Calculated properties

the reaction Ru(CO)4* → Ru(CO)3* + CO* on Ru/Si-terminated CsCl-type RuSi(110) precovered with 4.1 CO per nm², 0.97 nm² cell by rev-vdW-DF2 (remark: this method missed its lab check on clean surfaces' barriers; the barrier may be too high, as the path starts above the reactants' lowest state; the saddle has no imaginary mode on a rigid slab) → transition-state energy relative to the gas-phase reactant -2.82 eV
Ga-Zn-O in the amorphous phase (Ga:Zn at. ratio 1:1), O atom (of a hydroxyl; neighbours Ga at 1.89 Å (which has 4 O), Ga at 1.92 Å (4 O); H at 0.982 Å; 0.98 Å from the defect) at interstitial H (charge +1; as a hydroxyl; nearest metals Ga at 2.4 Å, Ga at 2.5 Å, Ga at 2.6 Å, Zn at 2.9 Å and Zn at 3.1 Å), spectrum broadened by 1 eV, photon energies calibrated using the experimental ZnO peak by r2SCAN with half a core hole (remark: such values missed their lab check; a learned potential made the glass; includes a lasting rearrangement of the glass) → photon energy at which the O K-edge absorption cross section first reaches 0.25 Mb 534.73 eV, intensity-weighted mean energy of the O K-edge absorption (528–548 eV) 540.64 eV, energy position E_max of the only O K-edge XAS maximum 539.1 eV
5-coordinated surface site of ScF3 (100), ligand transfer F* + Sn(acac)2 → acac* + SnF(acac), which hands acac to a top Sc atom (originally bonded to 5 F), A = 1.62 nm² per surface cell by ωB97M-V//r2SCAN+rVV10 (remark: r2SCAN+rVV10 missed its lab check on barriers; a higher saddle may lie on the way; a lower path may exist; the saddle covers only a later part of the step) → activation energy from the initial state 0.18 eV, TS energy relative to separated reactants -1.58 eV
isolated Nb adatom at the A-type step (square microfacet) of Pt(111) by DFT (PBEsol) (remark: the same calculation in r2SCAN+rVV10 missed its lab check on barriers; the adatom is metastable, as it's lower once it enters or rearranges the surface) → terrace hopping barrier, upper terrace 0.169 eV, edge-diffusion activation barrier at the lower step edge (hop mechanism) 1.027 eV, step-down diffusion barrier via the hopping mechanism, relative to the upper-edge site 1.289 eV, ΔEES for the hopping mechanism, ETS(descent) − ETS(terrace) 0.971 eV, activation energy for step descent via the exchange mechanism, starting at the upper edge 0.042 eV, Ehrlich–Schwoebel barrier for exchange (step-descent saddle energy minus terrace saddle energy) -0.276 eV
monoclinic hafnia, Ti–S complex (TiHf–SO), charge +1, spin 1/2, on the O site with 3 Hf at a mean 2.08 Å, about C1 symmetry, nucleus: O with 3 Hf at 2.07 to 2.13 Å, 3.05 Å from the atom with the most spin by PBEsol on HSE06 geometries (remark: this charge is never the stable one) → a_iso(¹⁷O) -4.68 MHz, axial component of the ¹⁷O hyperfine tensor, (A∥ − A_iso)/2 -4.19 MHz, ¹⁷O NQCC 1.58 MHz, Voronoi atomic spin population ρ 0.030 electrons
Ge(100)-(2×1), with one H on each dimer atom, C atom (in CH3; bonded to 3 H, and to Ge of the surface) of the adsorbed product of the step Ge-H* + AlMe2(OiPr) → Ge-Me* + AlHMe(OiPr), coverage 0.78 per nm² by r2SCAN ΔSCF on r2SCAN+rVV10 geometries (remark: the product may have lower forms) → binding energy Eb of the carbon 1s level with respect to the vacuum level of the surface without adsorbates (calibrated to one measured line) 288.66 eV
amorphous In-Ga oxide (In:Ga = 1:5), Ga atom (bonded to 5 O; 3.66 Å from the defect) at interstitial H (charge -1; as H on metal; nearest metals Ga at 1.5 Å, Ga at 3.0 Å, Ga at 3.0 Å, Ga at 3.2 Å and Ga at 3.3 Å) by HSE06 on r2SCAN geometries (remark: such values missed their lab check; a learned potential made the glass; usually not the lowest form at this charge) → ⁷¹Ga C_Q 16.5 MHz
2H-MoS2 in P63/mmc, F on S's site, net spin 0 μB at charge +1 and 1 μB at charge 0 by DFT (r2SCAN) (remark: such values missed their lab check) → Franck–Condon shift dFC in charge state +1, from the geometry of charge state 0 0.35 eV, Huang-Rhys parameter for charge state +1, from the relaxed geometry of charge state 0 11, effective phonon energy ħΩ in charge state +1, along the +1/0 configuration coordinate 32 meV, Franck–Condon shift dFC in charge state 0, from the geometry of charge state +1 0.26 eV, Huang-Rhys parameter for charge state 0, from the relaxed geometry of charge state +1 12, effective phonon energy ħΩ in charge state 0, along the +1/0 configuration coordinate 21 meV
COOH on Ru(10-15) at an initial Cp coverage of 1.8 nm⁻², lateral cell area: 1.69 nm² by optB88-vdW//rev-vdW-DF2 (remark: the same calculation in rev-vdW-DF2 missed its lab check on clean surfaces; the clean surface's cell may differ in width) → ΔΔE_ads vs. clean surface (positive = weaker binding) -0.15 eV
gaseous WCl5(NEt2), name: pentachloro(diethylamido)tungsten by ωB97M-V//ωB97X-D3(BJ) → negative-ion energy change on relaxing from the neutral's geometry -0.20 eV
In-Zn-O in the amorphous phase (In:Zn at. ratio 1:5), In atom (bonded to 5 O and 1 H; to 6 O without the defect; 2.21 Å from the defect) at an O vacancy holding one H (charge +1; as H on metal; the missing O was bonded to 2 In and 2 Zn; nearest metals Zn at 1.9 Å, In at 2.2 Å, In at 2.4 Å, Zn at 2.7 Å and Zn at 3.6 Å) by HSE06 on r2SCAN geometries (remark: such values missed their lab check, which had only other elements; a learned potential made the glass) → ¹¹⁵In quadrupolar coupling constant C_Q -316 MHz
(110)-oriented silicon in which every top surface atom carries one F atom, etch step F2(g) → F (on a further Si) + F (on the site's neighbour Si), with the surface's Si-Si parted (the first reaction of F2 near the Si-Si chain bond of (*Si)(*SiF)2SiF), 1.25 nm² slab model by r2SCAN+rVV10 (remark: not checked against measurements) → reactant adsorption energy (negative if bound) -0.16 eV, product energy relative to the separated reactants -7.06 eV
amorphous In-Ga oxide (In:Ga = 3:1), Ga atom (bonded to 6 O at 1.90 to 2.17 Å), defect-free, quenched sample 7 by LAK on r2SCAN geometries (remark: such values missed their lab check; a learned potential made the glass) → ⁷¹Ga C_Q -11.8 MHz
reaction SiH3Cl* → SiH3* + Cl* on Si-terminated tetragonal MoSi2(112) precovered with 3.6 (Cp) per nm², lateral cell area: 1.65 nm² by r2SCAN+rVV10//rev-vdW-DF2 (remark: the same calculation in rev-vdW-DF2 missed its lab check on clean surfaces' barriers; the barrier may be too high, as the path starts above the reactants' lowest state; the layer rearranges into a higher form than its reference, and a lower one may exist; the search may have missed a lower arrangement of the layer; the clean surface's cell may differ in width) → transition-state energy relative to that on the clean surface, both referenced to the gas phase 0.93 eV
thermal ALD of CuAl on Al/Cu-terminated η2-CuAl(001) (axes b < c < a) from [Cu(Me-amd)]2, then Al(CH3)3, then H2, doses: 10 Pa for 2 s then 100 Pa for 10 s then 100 Pa for 10 s, with 5 s purges, Me-amd: N,N'-dimethylacetamidinate by a mean-field microkinetic model on rev-vdW-DF2 (worse than guessing on published processes) (remark: this model missed its lab check; growth from the precursor alone may be false; the precursor already loosens a ligand as it lands; the model has no sink for the precursor's carbon, so any that stays limits growth; saturation is unsure, as dense layers rebuild the surface; self-limited growth, off the film's composition, with solid C favoured; not yet steady) → net Al gain per ALD cycle at a substrate temperature of 200 °C 0.024 atoms/nm², net Cu gain per ALD cycle at a substrate temperature of 200 °C 2.1 atoms/nm²
an O vacancy with added H and OH near the interface of HfO2/SiO2 on Si(001), 0.1 Å into the amorphous SiO2 from interface 1, the upper (001) face of Si against SiO2 by HISS (remark: one site in one model; shallow levels aren't counted; a lower structure may be missing) → charge state stable for all Fermi levels in the Si band gap 0.00 e
fluorinated β-Ga2O3(010), θ(F) = 11.6 nm⁻², ligand transfer F* + AlCl(CH3)2 → CH3* + AlFCl(CH3), which hands CH3 to a top Ga atom (originally bonded to 3 F and 2 O; already with 2 CH3 in place of as many F; already 2.8 Å from its original site), A = 1.37 nm² per surface cell by rev-vdW-DF2//r2SCAN+rVV10 (remark: not checked against measurements; other bonds change too; the surface is metastable, as it has a lower form) → energy change of reaction, separated reactants to products after desorption -0.56 eV
bare Mo(110), C atom (in CH3; bonded to 3 H, and to 3 Mo of the surface) of reacted ZnMe2 (split into CH3Zn (on Mo) and CH3 (on Mo)), coverage 0.89 per nm² by r2SCAN on r2SCAN+rVV10 geometries (remark: other products may be lower) → ground-state QTAIM charge of C -0.54 e, q_Bader(C) with the core hole (hole charge included) -1.29 e, Bader electron gain ΔN of the adsorbate in response to core ionization (overestimates the transferred charge) 0.61
a-Al2O3 surface at a coverage of 7.2 OH/nm², gain peak (mostly the bend of OH bonded to two Al; the lower in wavenumber of 2 such) in the infrared difference spectrum (after less before, reacting groups only, field normal to the surface, 20 cm-1 line width) of the step O-H* + HfCl4 → O-HfCl3* + HCl, A_cell = 1.1 nm² by r2SCAN+rVV10 (remark: such values missed their lab check in r2SCAN+rVV10; one small patch, and a learned potential made the glass; other bonds also changed, which the equation doesn't show; the product may have lower forms) → harmonic frequency 1115 cm^-1
aluminum nitride, Mg–Be complex (MgAl–BeAl), charge 0, spin 1, about C1 symmetry, nucleus: N with 1 Be at 1.70 Å, 2 Al at 1.92 to 1.95 Å and 1 Mg at 2.21 Å, 3.22 Å from the atom with the most spin by hybrid DFT (HSE06) → atomic p spin population ρp (PAW sphere) 0.484 electrons
F⁻-assisted Ge–Si bond oxidation by H2O2 in water for the Ge(SiH3)3-SiH3 cluster model of SiGe, 3 further explicit waters, etchant at 1 mol/L, its parts already together, a third alternative to the lowest path found, multistep oxidation by PBE0-D3(BJ)/SMD//B3LYP-D4 (remark: this method missed its lab check; ωB97M-V's barriers for Ge and SiGe are far above those from measured etch rates) → Gibbs free energy barrier at 25 °C (largest rise from the reactants or any preceding minimum) 83.9 kJ mol⁻¹
InAl3As4 in P-43m, Ni on In's site, an ordered alloy, in the growth that favours it most, with chemical potentials relative to the elements of -0.36 eV for Ni and -0.55 eV for In by r2SCAN with HSE06 band edges (remark: not converged with the cell's size; not checked against measurements) → E_form at the VBM (q = +1) 1.73 eV
ordered AlSb0.75As0.25 in No. 215, substitutional Ge on the Sb site (GeSb), ordered alloy, under the most favorable growth conditions for the defect, Δμ_Ge = 0 eV and Δμ_Sb = -0.48 eV relative to the elemental phases by r2SCAN+rVV10 with HSE06 band edges (remark: not checked against measurements) → E_form at the VBM (q = 0) 0.89 eV, E_form at the VBM (q = -1) 1.00 eV, defect formation energy E^f for a mid-gap Fermi level 0.29 eV
C54-type TiSi2(001), clean and reconstructed, after F adsorption at 30.6 nm⁻², reaction HF(g) → F(surface) + 1/2 H2(g), A = 1.57 nm² per surface cell by RPBE//r2SCAN+rVV10 (remark: not checked against measurements; a rebuilt layer, which a real surface needn't reach) → avg. reaction energy, zero to current coverage -0.98 eV
ZrCl4_ads + H_ads → ZrCl3_ads + HCl_ads on the Al-terminated D023-ZrAl3(110) surface by harmonic transition-state theory on optB88-vdW//rev-vdW-DF2 (remark: the same calculation in rev-vdW-DF2 missed its lab check on barriers) → log10(kf/s⁻¹) at 200 °C, per site at unit coverages -12.1, log10(kf/s⁻¹) at 300 °C, per site at unit coverages -7.4, log10(kf/s⁻¹) at 400 °C, per site at unit coverages -4.2, common logarithm of the rate constant of the back reaction in s⁻¹ per site, at 300 °C and unit coverages 11.1
an Al vacancy near the interface of Si3N4 on the polar faces of Al0.25Ga0.75N, 3.2 Å into the Al0.25Ga0.75N from interface 1, the metal face, (0001), of Al0.25Ga0.75N against Si3N4, at a site bonded to 4 N by HISS (remark: one site in one model; shallow levels aren't counted; a nearby site is lower; a lower state of another sort isn't counted; the defect moves or rebonds away from this site; a broken-symmetry spin state) → stable charge state at the VBM of Al0.25Ga0.75N 1 e, stable defect charge state at EF = EC of Al0.25Ga0.75N -3 e
monoclinic (P21/c) Hf0.5Zr0.5O2 with Al on 9.38% of the cation sites and V on 9.38% of the cation sites, stress-free, one quasi-random Hf13Zr13Al3V3O64 cell by r2SCAN+rVV10 (remark: not checked against measurements) → arithmetic mean of the Voigt and Reuss bulk moduli 195 GPa, shear modulus (Voigt–Reuss–Hill average) 83 GPa
m-zirconium dioxide, vacancy–Si complex (VO–SiZr), charge +1, spin 1/2, on the O site with 3 Zr at a mean 2.09 Å, about C1 symmetry, nucleus: O with 1 Si at 1.68 Å and 2 Zr at 2.20 to 2.24 Å, 3.78 Å from the atom with the most spin by hybrid DFT (HSE06) (remark: this charge is never the stable one) → atomic p spin population ρp (PAW sphere) 0.005 electrons
c-boron nitride, vacancy–S complex (VB–SN), charge +1, spin 1/2, about Cs symmetry, nucleus: B with 3 N at 1.53 to 1.55 Å and 1 S at 1.88 Å, 3.1 Å from the atom with the most spin, mean of 2 alike by hybrid DFT (HSE06) (remark: may be spin-contaminated; in a test radical the isotropic part was over 25% off the all-electron value) → isotropic ¹¹B hyperfine coupling constant 12.7 MHz, A_dip(¹¹B) (A∥ = A_iso + 2A_dip) 4.46 MHz
N on O's site near the interface of amorphous HfO2 on amorphous InGa3Zn2O8, 1.5 Å into the amorphous InGa3Zn2O8 from interface 1, at a site bonded to 2 Ga + 1 Hf, Fermi level at the VBM of amorphous InGa3Zn2O8, against N2 molecules and O2 molecules by HISS (remark: one site in one model; a nearby site is lower; a lower state of another sort isn't counted; includes a wider rearrangement of the stack; not converged with the cell's size; an unsure charge correction; not checked against measurements) → E^f (q = +3) -5.68 eV
polar orthorhombic (Pca21) ZrO2 with Ba on 6.25% of the cation sites and Nb on 12.5% of the cation sites, stress-free, one quasi-random Zr26Nb4Ba2O64 cell by DFT (PBEsol) → mean static relative permittivity at constant strain 30.3, clamped static relative permittivity along a (long axis) 26.4, static dielectric tensor component ε22 at constant strain 33.8, clamped static relative permittivity along the polar axis c 30.7
gallium arsenide in No. 216, Ga-site Mn at the Ga-core Frank partial dislocation of vacancy character, b = 1/3⟨111⟩, ξ = ⟨110⟩, SF plane (111), best core geometry from the search, supercell length 16.0 Å per defect along the line by HSE06 on r2SCAN geometries (remark: the same calculation in r2SCAN missed its lab check in Si) → segregation energy to the dislocation for charge state 0, sign chosen so that positive means attraction 0.83 eV